At the r2SCAN+SOC level, Co2AuZn3 (space group Cmmm) shows a local orbital moment on Au for spin quantisation along the a axis of 0.003 Bohr magnetons.
According to r2SCAN+SOC, MnNi9Al2 (space group P4/mmm) has an orbital magnetic moment of manganese with spins along c of 0.013 Bohr magnetons and a local orbital moment on Mn for spin quantisation along the a axis of 0.013 Bohr magnetons.
According to r2SCAN+SOC, Ni6Pt (space group C2/m) has a m_orb(Pt) for M ∥ [0.27 0 1] of 0.078 Bohr magnetons and a μ_orb of Pt (spins ∥ [4 0 −1]) of 0.075 Bohr magnetons.
At the r2SCAN+SOC level, ZrNbMn (space group I4mm) shows an orbital magnetic moment of manganese with spins along c of 0.001 Bohr magnetons and a local orbital moment on Mn for spin quantisation along the a axis of -0.005 Bohr magnetons.
At the r2SCAN+SOC level, Ti2NbIn2 (space group C2/m) shows a m_orb(Ti) for M ∥ [0.72 −0.77 1] of -0.021 Bohr magnetons and a m_orb(Ti) for M ∥ [0.21 1 0.24] of -0.018 Bohr magnetons.
According to r2SCAN+SOC, CrMnAl4 (space group P4/mmm) has an orbital magnetic moment of chromium with spins along c of 0.002 Bohr magnetons, an orbital magnetic moment of manganese with spins along c of 0.021 Bohr magnetons, a local orbital moment on Cr for spin quantisation along the a axis of 0.003 Bohr magnetons and a local orbital moment on Mn for spin quantisation along the a axis of 0.024 Bohr magnetons.
At the r2SCAN+SOC level, Co2Ni5Rh5 (space group C2/m) shows a m_orb(Co) for M ∥ [1 0 −0.60] of 0.091 Bohr magnetons.
According to r2SCAN+SOC, Ni3RhIr (space group P-1) has a m_orb(Rh) for M ∥ [1 −0.20 0.05] of 0.036 Bohr magnetons, a m_orb(Ir) for M ∥ [1 −0.20 0.05] of 0.038 Bohr magnetons, a m_orb(Rh) for M ∥ [−0.43 0.81 1] of 0.056 Bohr magnetons and a m_orb(Ir) for M ∥ [−0.43 0.81 1] of 0.087 Bohr magnetons.
At the r2SCAN+SOC level, Ni2RhGa (space group P4/mmm) shows a local orbital moment on Rh for spin quantisation along the a axis of 0.007 Bohr magnetons.
According to r2SCAN+SOC, Mg2Al3MoS8 (space group R-3m) has an orbital magnetic moment of molybdenum with spins along c of -0.035 Bohr magnetons and a local orbital moment on Mo for spin quantisation along the a axis of -0.036 Bohr magnetons.
At the r2SCAN+SOC level, Cs2CaMnBr6 (space group P-3m1) shows a local orbital moment on Mn for spin quantisation along the a axis of 0.013 Bohr magnetons and a m_orb(Mn) for M ∥ [0.50 1 0.02] of 0.013 Bohr magnetons.
At the r2SCAN+SOC level, NiPt4Au (space group P4/mmm) shows an orbital magnetic moment of nickel with spins along c of 0.035 Bohr magnetons and a local orbital moment on Ni for spin quantisation along the a axis of -0.003 Bohr magnetons.
According to r2SCAN+SOC, W2CrRh9 (space group P4/mmm) has an orbital magnetic moment of chromium with spins along c of 0.026 Bohr magnetons and a local orbital moment on Cr for spin quantisation along the a axis of 0.020 Bohr magnetons.
At the r2SCAN+SOC level, NiRh4IrGa2 (space group P4/mmm) shows an orbital magnetic moment of rhodium with spins along c of 0.000 Bohr magnetons and a local orbital moment on Rh for spin quantisation along the a axis of 0.010 Bohr magnetons.
At the r2SCAN+SOC level, Ni5Pt (space group Cmmm) shows an orbital moment μL of Pt for b-axis magnetisation of 0.110 Bohr magnetons and a local orbital moment on Pt for spin quantisation along the a axis of 0.109 Bohr magnetons.
At the r2SCAN+SOC level, Ti6Nb2Mo (space group P-3m1) shows an orbital magnetic moment of molybdenum with spins along c of 0.000 Bohr magnetons and a local orbital moment on Mo for spin quantisation along the a axis of -0.002 Bohr magnetons.
At the r2SCAN+SOC level, Y3FeCo8 (space group R-3m) shows an orbital magnetic moment of iron with spins along c of 0.052 Bohr magnetons and a local orbital moment on Fe for spin quantisation along the a axis of 0.050 Bohr magnetons.
According to r2SCAN+SOC, Mn2AlSi (space group Pmmm) has an orbital moment μL of Mn for b-axis magnetisation of 0.016 Bohr magnetons and an orbital magnetic moment of manganese with spins along c of 0.020 Bohr magnetons.
At the r2SCAN+SOC level, NiPtCu (space group Imm2) shows an orbital magnetic moment of nickel with spins along c of 0.042 Bohr magnetons, an orbital magnetic moment of copper with spins along c of -0.002 Bohr magnetons, a local orbital moment on Ni for spin quantisation along the a axis of -0.001 Bohr magnetons and a local orbital moment on Cu for spin quantisation along the a axis of -0.003 Bohr magnetons.
According to r2SCAN+SOC, TaVPd4 (space group Pmmm) has a local orbital moment on V for spin quantisation along the a axis of 0.031 Bohr magnetons and an orbital moment μL of V for b-axis magnetisation of -0.003 Bohr magnetons.
At the r2SCAN+SOC level, FeScO3 (space group P63/mmc) shows an orbital magnetic moment of iron with spins along c of 0.016 Bohr magnetons and a μ_orb of Fe (spins ∥ [120]) of 0.016 Bohr magnetons.
According to r2SCAN+SOC, Ti4MnCo5 (space group P4/mmm) has an orbital magnetic moment of manganese with spins along c of 0.010 Bohr magnetons and a local orbital moment on Mn for spin quantisation along the a axis of 0.013 Bohr magnetons.
According to r2SCAN+SOC, CoRh4Al5 (space group P4/mmm) has a local orbital moment on Co for spin quantisation along the a axis of 0.024 Bohr magnetons.
At the r2SCAN+SOC level, CrPS4 (space group C2/m) shows an orbital moment μL of Cr for b-axis magnetisation of -0.015 Bohr magnetons and a m_orb(Cr) for M ∥ [0.79 0 1] of -0.015 Bohr magnetons.